First-principles data

| Compound | Space group | Functional | Result |
|---|---|---|---|
| AgAl<sub>3</sub>La<sub>4</sub> | P4/mmm | r2SCAN meta-GGA | La 5d PDOS per atom integrated over occupied states 2.3; normalized first moment of the occupied La 5d projected density of states about E<sub>F</sub> -1.71 eV; La 4f PDOS per atom integrated over occupied states 0.1; normalized first moment of the occupied La 4f projected density of states about E<sub>F</sub> -1.02 eV; Ag 4d PDOS per atom integrated over occupied states 9.8; normalized first moment of the occupied Ag 4d projected density of states about E<sub>F</sub> -4.92 eV |
| Au<sub>7</sub>Pt<sub>2</sub> | P-62m | r2SCAN meta-GGA | Pt 5d PDOS per atom integrated over occupied states 9.2; normalized first moment of the occupied Pt 5d projected density of states about E<sub>F</sub> -2.39 eV; Au 5d PDOS per atom integrated over occupied states 9.7; normalized first moment of the occupied Au 5d projected density of states about E<sub>F</sub> -4.19 eV |
| CoSc<sub>6</sub>Te<sub>5</sub> | C2/m | r2SCAN+rVV10 | Co 3d PDOS per atom integrated over occupied states 7.9; normalized first moment of the occupied Co 3d projected density of states about E<sub>F</sub> -1.98 eV; Sc 3d PDOS per atom integrated over occupied states 1.9; normalized first moment of the occupied Sc 3d projected density of states about E<sub>F</sub> -2.22 eV; Te 5s PDOS per atom integrated over occupied states 1.7; normalized first moment of the occupied Te 5s projected density of states about E<sub>F</sub> -12.06 eV |
| Hf<sub>4</sub>N<sub>8</sub>Sc<sub>3</sub>Ti | R-3m | r2SCAN meta-GGA | N 2p PDOS per atom integrated over occupied states 4.2; normalized first moment of the occupied N 2p projected density of states about E<sub>F</sub> -5.17 eV |
| AlCNbTi | P6<sub>3</sub>mc | r2SCAN meta-GGA | C 2p PDOS per atom integrated over occupied states 3.2; normalized first moment of the occupied C 2p projected density of states about E<sub>F</sub> -4.00 eV |
| As<sub>2</sub>Co<sub>2</sub>NSr<sub>2</sub> | C2/m | r2SCAN meta-GGA | Co 3d PDOS per atom integrated over occupied states 7.7; normalized first moment of the occupied Co 3d projected density of states about E<sub>F</sub> -2.76 eV; As 4s PDOS per atom integrated over occupied states 1.7; normalized first moment of the occupied As 4s projected density of states about E<sub>F</sub> -11.32 eV; As 4p PDOS per atom integrated over occupied states 4.3; normalized first moment of the occupied As 4p projected density of states about E<sub>F</sub> -3.27 eV |
| Cu<sub>3</sub>Ni<sub>2</sub>Zn<sub>3</sub> | Pmmm | r2SCAN meta-GGA | Ni 3d PDOS per atom integrated over occupied states 9.1; normalized first moment of the occupied Ni 3d projected density of states about E<sub>F</sub> -1.77 eV; Cu 3d PDOS per atom integrated over occupied states 9.8; normalized first moment of the occupied Cu 3d projected density of states about E<sub>F</sub> -3.36 eV; Zn 3d PDOS per atom integrated over occupied states 10; normalized first moment of the occupied Zn 3d projected density of states about E<sub>F</sub> -7.71 eV |
| Nb<sub>3</sub>Sb<sub>2</sub>Ti<sub>3</sub> | R32 | r2SCAN meta-GGA | Ti 3d PDOS per atom integrated over occupied states 2.9; normalized first moment of the occupied Ti 3d projected density of states about E<sub>F</sub> -1.40 eV; Nb 4d PDOS per atom integrated over occupied states 4.5; normalized first moment of the occupied Nb 4d projected density of states about E<sub>F</sub> -1.74 eV; Sb 5s PDOS per atom integrated over occupied states 1.4; normalized first moment of the occupied Sb 5s projected density of states about E<sub>F</sub> -10.57 eV |
| Ca<sub>4</sub>GeRh | C2/c | r2SCAN meta-GGA | Rh 4d PDOS per atom integrated over occupied states 9.0; normalized first moment of the occupied Rh 4d projected density of states about E<sub>F</sub> -1.88 eV; Ge 4s PDOS per atom integrated over occupied states 1.8; normalized first moment of the occupied Ge 4s projected density of states about E<sub>F</sub> -7.95 eV; Ge 4p PDOS per atom integrated over occupied states 4.3; normalized first moment of the occupied Ge 4p projected density of states about E<sub>F</sub> -1.57 eV |
| Na4Sr2SiP4 | Cc | r2SCAN meta-GGA | Si 3p PDOS per atom integrated over occupied states 2.5; P 3p PDOS per atom integrated over occupied states 4.6; barycentre of the filled part of the P 3p band referenced to the valence band edge E<sub>v</sub> -1.33 eV |
| CaMg<sub>11</sub>Rh | C2/m | r2SCAN meta-GGA | Rh 4d PDOS per atom integrated over occupied states 9.0; normalized first moment of the occupied Rh 4d projected density of states about E<sub>F</sub> -2.05 eV |
| Cs5AgSb2 | R-3m | r2SCAN+rVV10 | Sb 5p PDOS per atom integrated over occupied states 4.7; barycentre of the filled part of the Sb 5p band referenced to the valence band edge E<sub>v</sub> -0.72 eV |
| Ag3NbCl8 | C222 | r2SCAN+rVV10 | Ag 4d PDOS per atom integrated over occupied states 9.9; barycentre of the filled part of the Ag 4d band referenced to the valence band edge E<sub>v</sub> -2.22 eV; Nb 4d PDOS per atom integrated over occupied states 3.5; Cl 3p PDOS per atom integrated over occupied states 5.4; barycentre of the filled part of the Cl 3p band referenced to the valence band edge E<sub>v</sub> -2.93 eV |
| orthorhombic GdO<sub>3</sub>V | - | r2SCAN+U | Gd 5d PDOS per atom integrated over occupied states 1.2; barycentre of the filled part of the Gd 5d band referenced to the valence band edge E<sub>v</sub> -4.91 eV; Gd 4f PDOS per atom integrated over occupied states 7.1; barycentre of the filled part of the Gd 4f band referenced to the valence band edge E<sub>v</sub> -4.40 eV; V 3d PDOS per atom integrated over occupied states 3.1; barycentre of the filled part of the V 3d band referenced to the valence band edge E<sub>v</sub> -2.69 eV |
| ordered Hf<sub>3</sub>In<sub>0.5</sub>Al<sub>0.5</sub> | P4/mmm | r2SCAN meta-GGA | Hf 5d PDOS per atom integrated over occupied states 3.1; normalized first moment of the occupied Hf 5d projected density of states about E<sub>F</sub> -1.68 eV; In 5s PDOS per atom integrated over occupied states 1.0; normalized first moment of the occupied In 5s projected density of states about E<sub>F</sub> -6.61 eV; In 5p PDOS per atom integrated over occupied states 2.4; normalized first moment of the occupied In 5p projected density of states about E<sub>F</sub> -2.77 eV |
| As<sub>3</sub>InO<sub>9</sub> | Cc | r2SCAN meta-GGA | In 5s PDOS per atom integrated over occupied states 0.5; barycentre of the filled part of the In 5s band referenced to the valence band edge E<sub>v</sub> -5.56 eV; In 5p PDOS per atom integrated over occupied states 0.7; barycentre of the filled part of the In 5p band referenced to the valence band edge E<sub>v</sub> -3.81 eV; As 4s PDOS per atom integrated over occupied states 0.5; barycentre of the filled part of the As 4s band referenced to the valence band edge E<sub>v</sub> -8.75 eV |
| KCeCl5 | C2/c | r2SCAN+rVV10 | K 3p PDOS per atom integrated over occupied states 6.0; barycentre of the filled part of the K 3p band referenced to the valence band edge E<sub>v</sub> -11.32 eV; Ce 5d PDOS per atom integrated over occupied states 2.0; Ce 4f PDOS per atom integrated over occupied states 1.0; barycentre of the filled part of the Ce 4f band referenced to the valence band edge E<sub>v</sub> -0.76 eV; Cl 3p PDOS per atom integrated over occupied states 5.4 |
| Ba2Pt4InAs3 | P-4m2 | r2SCAN meta-GGA | Ba 5p PDOS per atom integrated over occupied states 6.0; normalized first moment of the occupied Ba 5p projected density of states about E<sub>F</sub> -13.28 eV; Pt 5d PDOS per atom integrated over occupied states 9.1; normalized first moment of the occupied Pt 5d projected density of states about E<sub>F</sub> -3.31 eV; In 5s PDOS per atom integrated over occupied states 1.4; normalized first moment of the occupied In 5s projected density of states about E<sub>F</sub> -5.79 eV |
| Ba<sub>2</sub>GdInS<sub>5</sub> | Cmc2<sub>1</sub> | r2SCAN+rVV10 | Ba 5p PDOS per atom integrated over occupied states 6.0; barycentre of the filled part of the Ba 5p band referenced to the valence band edge E<sub>v</sub> -11.61 eV; Gd 5d PDOS per atom integrated over occupied states 1.8; Gd 4f PDOS per atom integrated over occupied states 7.1; barycentre of the filled part of the Gd 4f band referenced to the valence band edge E<sub>v</sub> -3.82 eV; In 5s PDOS per atom integrated over occupied states 0.9 |
| F<sub>6</sub>GaPbRb | P312 | r2SCAN meta-GGA | Rb 4p PDOS per atom integrated over occupied states 6.0; barycentre of the filled part of the Rb 4p band referenced to the valence band edge E<sub>v</sub> -7.79 eV; Pb 6s PDOS per atom integrated over occupied states 1.9; barycentre of the filled part of the Pb 6s band referenced to the valence band edge E<sub>v</sub> -4.27 eV; Pb 6p PDOS per atom integrated over occupied states 0.6; barycentre of the filled part of the Pb 6p band referenced to the valence band edge E<sub>v</sub> -3.07 eV |
| Ac<sub>2</sub>BaN<sub>4</sub>Ti | Cmcm | r2SCAN meta-GGA | Ti 3d PDOS per atom integrated over occupied states 2.4; barycentre of the filled part of the Ti 3d band referenced to the valence band edge E<sub>v</sub> -2.29 eV; N 2p PDOS per atom integrated over occupied states 4.1; barycentre of the filled part of the N 2p band referenced to the valence band edge E<sub>v</sub> -1.67 eV |
| AuCoSn<sub>4</sub> | P4/mmm | r2SCAN meta-GGA | Co 3d PDOS per atom integrated over occupied states 8.0; normalized first moment of the occupied Co 3d projected density of states about E<sub>F</sub> -1.66 eV; Au 5d PDOS per atom integrated over occupied states 9.6; normalized first moment of the occupied Au 5d projected density of states about E<sub>F</sub> -5.65 eV; Sn 5s PDOS per atom integrated over occupied states 1.5; normalized first moment of the occupied Sn 5s projected density of states about E<sub>F</sub> -7.53 eV |
| BrGdHN | P6<sub>3</sub>mc | r2SCAN+rVV10 | H 1s PDOS per atom integrated over occupied states 0.3; barycentre of the filled part of the H 1s band referenced to the valence band edge E<sub>v</sub> -3.98 eV; Br 4p PDOS per atom integrated over occupied states 5.4; barycentre of the filled part of the Br 4p band referenced to the valence band edge E<sub>v</sub> -2.47 eV |
| Al<sub>5</sub>HfRu | P4/mmm | r2SCAN meta-GGA | Hf 5d PDOS per atom integrated over occupied states 3.4; normalized first moment of the occupied Hf 5d projected density of states about E<sub>F</sub> -2.74 eV; Ru 4d PDOS per atom integrated over occupied states 7.8; normalized first moment of the occupied Ru 4d projected density of states about E<sub>F</sub> -2.82 eV; Al 3p PDOS per atom integrated over occupied states 2.0; normalized first moment of the occupied Al 3p projected density of states about E<sub>F</sub> -3.81 eV |
| C<sub>8</sub>H<sub>11</sub>N<sub>9</sub>O<sub>5</sub> | P2<sub>1</sub>/m | r2SCAN+rVV10 | N 2p PDOS per atom integrated over occupied states 3.0; barycentre of the filled part of the N 2p band referenced to the valence band edge E<sub>v</sub> -4.76 eV |
| In<sub>2</sub>N<sub>2</sub>NbTi<sub>3</sub> | P3m1 | r2SCAN meta-GGA | Ti 3d PDOS per atom integrated over occupied states 2.7; normalized first moment of the occupied Ti 3d projected density of states about E<sub>F</sub> -2.63 eV; Nb 4d PDOS per atom integrated over occupied states 4.0; normalized first moment of the occupied Nb 4d projected density of states about E<sub>F</sub> -2.97 eV; In 5s PDOS per atom integrated over occupied states 1.1; normalized first moment of the occupied In 5s projected density of states about E<sub>F</sub> -6.11 eV |
| TlPb<sub>2</sub>Br<sub>5</sub> (thallium dilead pentabromide) | I4/mcm | r2SCAN+rVV10 | Br 4p PDOS per atom integrated over occupied states 5.4; barycentre of the filled part of the Br 4p band referenced to the valence band edge E<sub>v</sub> -1.48 eV |
| Br<sub>2</sub>I<sub>4</sub>Rb<sub>2</sub>Ti | C2/m | r2SCAN+rVV10 | Rb 4p PDOS per atom integrated over occupied states 6.0; barycentre of the filled part of the Rb 4p band referenced to the valence band edge E<sub>v</sub> -10.18 eV; Ti 3d PDOS per atom integrated over occupied states 2.6; barycentre of the filled part of the Ti 3d band referenced to the valence band edge E<sub>v</sub> -2.48 eV; I 5p PDOS per atom integrated over occupied states 5.4; barycentre of the filled part of the I 5p band referenced to the valence band edge E<sub>v</sub> -1.46 eV |
| Ag<sub>2</sub>Br<sub>8</sub>CsRe | P-1 | r2SCAN+rVV10 | Br 4p PDOS per atom integrated over occupied states 5.4; normalized first moment of the occupied Br 4p projected density of states about E<sub>F</sub> -2.54 eV |
| IrSr | R-3m | r2SCAN+rVV10 | Ir 5d PDOS per atom integrated over occupied states 8.2; normalized first moment of the occupied Ir 5d projected density of states about E<sub>F</sub> -2.85 eV |
| AgCrF<sub>6</sub>Zn | P-31c | r2SCAN+U | F 2p PDOS per atom integrated over occupied states 5.7; barycentre of the filled part of the F 2p band referenced to the valence band edge E<sub>v</sub> -4.57 eV |
| Ge<sub>4</sub>PdRh<sub>3</sub>Y<sub>2</sub> | P-4m2 | r2SCAN meta-GGA | Y 4d PDOS per atom integrated over occupied states 2.0; normalized first moment of the occupied Y 4d projected density of states about E<sub>F</sub> -2.56 eV; Rh 4d PDOS per atom integrated over occupied states 8.4; normalized first moment of the occupied Rh 4d projected density of states about E<sub>F</sub> -2.94 eV; Pd 4d PDOS per atom integrated over occupied states 9.2; normalized first moment of the occupied Pd 4d projected density of states about E<sub>F</sub> -3.88 eV |